We ran r²SCAN on orthorhombic ordered Si0.5Ge0.5S2 (space group P222_1) and found that its energy relative to the I-4 ordering is 3.291 meV atom⁻¹.
We ran WC on tetragonal Sc2Ni4AlSi3 (space group P-4m2) ([110]–[001] shear strain: +3.38%) and found that its DOS within ~0.2 eV of E_F is 0.576 states/eV per atom.
When rhombohedral CdSnSe (space group R3m) is calculated with SevenNet-0 (machine-learned potential) (remark: doubtful: it relaxed to a cell whose proportions differ from the given one's by over 8%), the lowest ω_opt(Γ) (< 0 if imaginary) is 25.65 cm⁻¹.
When tetragonal MnAg3 (space group P4/mmm) ([110]–[001] shear strain: +1.2%) is calculated with PBEsol+DMFT, the long-time d-shell moment in the paramagnet (maximum over sites) is 3.850 μ_B and the largest instantaneous d-electron local moment is 3.908 μ_B.
When tetragonal Zr5TaSi4 (space group P4/m) (+2.4% equibiaxial strain in (001)) is calculated with r²SCAN, the average volume per atom is 18.6 A^3/atom.
We ran MACE-MPA-0+D3(BJ) (machine-learned potential) on trigonal Sn2WMoS8 (space group P3m1) and found that its shear modulus (VRH average) is 32.11 GPa, its Young's modulus (Voigt–Reuss–Hill average) is 81.12 GPa, its single-crystal elastic constant C11 is 171.5 GPa, its single-crystal elastic constant C12 is 57.02 GPa, its single-crystal elastic constant C13 is 5.44 GPa and its single-crystal elastic constant C33 is 85.08 GPa.
When Hf4TiC5 (space group R-3m) is calculated with LDA (remark: doubtful: it includes the strain energy of another functional's geometry), the formation energy is -1.03 eV/atom.
When Ca3Sc3Si2TaO14 (space group P321) is calculated with MACE-MPA-0 (machine-learned potential), the lowest ω_opt(Γ) (< 0 if imaginary) is -91.53 cm⁻¹.
We ran r2SCAN+rVV10 on TiMoSnS6 (space group R3) and found that its formation energy is -0.87 eV/atom.
When tetragonal ordered In0.75Al0.25Sb (space group P4/mmm) is calculated with PET-MAD-S 1.6 (machine-learned potential), the formation energy is -0.01 eV/atom.
We ran LDA on SrPdBr6 (space group R-3) and found that its Debye characteristic temperature from elastic data is 152.8 K.
We ran r²SCAN on cubic IrAl (space group P2_13) and found that its density ρ is 12.98 g/cm3, its average nearest-neighbour interatomic distance is 2.496 Å, its a-axis lattice constant is 4.822 Å and its avg. NN distance at the Ir site (7 neighbors) is 2.585 Å. In experiments on IrAl (Pm-3m), the density is 13.709 g/cm³ (X-ray).
We ran r²SCAN on y-yttrium pyrosilicate (+0.5% equibiaxial strain in (010)) and found that its theoretical band-gap energy is 5.94 eV.
When monoclinic P2OS2 (space group C2/m) is calculated with r2SCAN+D4, the electron band mass is 0.44 m0.
When AuGaTe2 (space group I-42d) is calculated with AM05, the average volume per atom is 29.7 A^3/atom.
We ran r2SCAN+D3(BJ) on urea (CH4N2O) (space group P-421m) (at 6 GPa) and found that its lowest ω_opt(Γ) (< 0 if imaginary) is -51.86 cm⁻¹.